DFT results

Calculations on Ti4GaAsN2 (space group P-6m2) with r2SCAN yield a shortest Ti–N bond length of 2.09 Å, a shortest Ti–As bond length of 2.57 Å and a shortest Ti–Ga bond length of 2.79 Å. With r2SCAN, we obtain for double perovskite LiPr2RuO6 a shortest Ru–O bond length of 1.95 Å, a shortest Li–O bond length of 2.06 Å and a shortest Pr–O bond length of 2.39 Å. Calculations on Au1 O8 Pt1 S2 (space group C2/m, no. 12) with r2SCAN yield a shortest S–O bond length of 1.45 Å, a shortest Pt–O bond length of 2.02 Å and a shortest Au–O bond length of 2.04 Å. Calculations on Co3 Fe5 (space group C2, no. 5) with r2SCAN yield a shortest Fe–Co bond length of 2.43 Å. Calculations on Eu1 Na1 O8 S2 (space group P21/m, no. 11) with r2SCAN yield a shortest S–O bond length of 1.45 Å, a shortest Eu–O bond length of 2.34 Å and a shortest Na–O bond length of 2.34 Å. With r2SCAN, we obtain for Y2IrZn (space group P21/m) a shortest Ir–Zn bond length of 2.67 Å, a shortest Y–Ir bond length of 2.93 Å and a shortest Y–Zn bond length of 2.94 Å. Calculations on Cm2GeBr2 (space group P-3m1) with r2SCAN+rVV10 yield a shortest Cm–Ge bond length of 2.93 Å and a shortest Cm–Br bond length of 3.01 Å. Calculations on Ga1 Hf2 Mn1 (space group P4/mmm, no. 123) with r2SCAN yield a shortest Hf–Mn bond length of 2.74 Å and a shortest Hf–Ga bond length of 2.85 Å. Calculations on Ag1 Br6 K2 Mn1 (space group P21/c, no. 14) with r2SCAN+U+rVV10 yield a shortest Mn–Br bond length of 2.59 Å, a shortest Ag–Br bond length of 2.70 Å and a shortest K–Br bond length of 3.27 Å. Calculations on Al3 Hf1 Sc5 (space group P63/mcm, no. 193) with r2SCAN yield a shortest Sc–Al bond length of 2.80 Å, a Hf–Hf nearest-neighbor distance of 3.05 Å and a Sc–Sc nearest-neighbor distance of 3.05 Å. Calculations on Cu2 Pd1 Sn1 (space group Pmmn, no. 59) with r2SCAN yield a Cu–Cu nearest-neighbor distance of 2.64 Å, a shortest Cu–Sn bond length of 2.70 Å and a shortest Cu–Pd bond length of 2.72 Å. With r2SCAN+rVV10, we obtain for C10H7N5O2 (space group Cc, no. 9) a shortest H–N bond length of 1.01 Å, a shortest C–H bond length of 1.08 Å, a shortest C–N bond length of 1.16 Å, a shortest O–N bond length of 1.23 Å and a N–N nearest-neighbor distance of 1.36 Å. Calculations on NaSb3F10 (space group P63) with r2SCAN yield a shortest Sb–F bond length of 1.94 Å and a shortest Na–F bond length of 2.31 Å. Calculations on As1 Ba1 Bi1 Ca2 (space group P4mm, no. 99) with r2SCAN+rVV10 yield a shortest Ca–As bond length of 2.81 Å, a shortest Ba–As bond length of 3.12 Å and a shortest Ca–Bi bond length of 3.32 Å. Calculations on K3 Na1 Np2 O9 (space group P-3m1, no. 164) with r2SCAN yield a shortest Np–O bond length of 1.92 Å, a shortest Na–O bond length of 2.36 Å and a shortest K–O bond length of 2.97 Å. Calculations on Na1 O12 P1 Si2 Ta2 (space group Cc, no. 9) with r2SCAN yield a shortest P–O bond length of 1.52 Å, a shortest Si–O bond length of 1.61 Å, a shortest Ta–O bond length of 1.89 Å and a shortest Na–O bond length of 2.43 Å. With r2SCAN, we obtain for Ca2MgZn4Si3 (space group P-4m2) a shortest Zn–Si bond length of 2.39 Å, a shortest Mg–Zn bond length of 2.60 Å and a shortest Ca–Si bond length of 3.12 Å. Calculations on La2In3Ga (space group Fmmm) with r2SCAN yield a shortest In–Ga bond length of 2.61 Å and a shortest La–In bond length of 3.49 Å. Calculations on Se6 Ti1 Tl2 U2 (space group C2/m, no. 12) with r2SCAN+rVV10 yield a shortest Ti–Se bond length of 2.66 Å, a shortest U–Se bond length of 2.86 Å and a shortest Tl–Se bond length of 3.25 Å. With r2SCAN, we obtain for Ra2CePdO6 (space group Fm-3m) a shortest Pd–O bond length of 2.03 Å, a shortest Ce–O bond length of 2.22 Å and a shortest Ra–O bond length of 3.00 Å. Calculations on Ca2 Mg1 P3 Pd4 (space group P-4m2, no. 115) with r2SCAN yield a shortest Pd–P bond length of 2.32 Å, a shortest Mg–Pd bond length of 2.58 Å and a shortest Ca–P bond length of 3.07 Å. Calculations on Al1 Ir1 Ta1 (space group I4mm, no. 107) with r2SCAN yield a shortest Ir–Al bond length of 2.57 Å and a shortest Ta–Ir bond length of 2.79 Å. Calculations on CsAuSe (space group Cmcm) with r2SCAN+rVV10 yield a shortest Au–Se bond length of 2.43 Å and a shortest Cs–Se bond length of 3.60 Å. Calculations on La4 Rh1 Se1 Te2 (space group P2/m, no. 10) with r2SCAN+rVV10 yield a shortest La–Rh bond length of 2.87 Å, a shortest La–Se bond length of 3.03 Å and a shortest La–Te bond length of 3.19 Å. Calculations on CaYIr (space group C2/m) with r2SCAN yield an Ir–Ir nearest-neighbor distance of 2.67 Å, a shortest Y–Ir bond length of 2.78 Å and a shortest Ca–Ir bond length of 2.98 Å. Calculations on I1 Li1 Se1 Sr1 (space group R-3m, no. 166) with r2SCAN+rVV10 yield a shortest Li–Se bond length of 2.55 Å, a shortest Sr–Se bond length of 3.13 Å and a shortest Sr–I bond length of 3.23 Å. With r2SCAN, we obtain for In1 Pd5 (space group C2/m, no. 12) a Pd–Pd nearest-neighbor distance of 2.78 Å and a shortest Pd–In bond length of 2.81 Å. Calculations on Mg1 Pt6 Zn5 (space group Immm, no. 71) with r2SCAN yield a shortest Pt–Zn bond length of 2.64 Å and a shortest Mg–Pt bond length of 2.70 Å. Calculations on Al1 Cu1 Sc1 Zn1 (space group F-43m, no. 216) with r2SCAN yield a shortest Cu–Al bond length of 2.71 Å and a shortest Sc–Zn bond length of 2.71 Å. Calculations on Mg1 Ni1 (space group Fd-3m, no. 227) with r2SCAN yield a Ni–Ni nearest-neighbor distance of 2.40 Å and a shortest Mg–Ni bond length of 2.74 Å. With r2SCAN, we obtain for Fe1 Li7 N4 (space group P21/m, no. 11) a shortest Fe–N bond length of 1.77 Å and a shortest Li–N bond length of 2.00 Å. With r2SCAN, we obtain for F6 K1 Li1 Pb1 (space group P-31c, no. 163) a shortest Li–F bond length of 2.04 Å, a shortest Pb–F bond length of 2.08 Å and a shortest K–F bond length of 2.66 Å.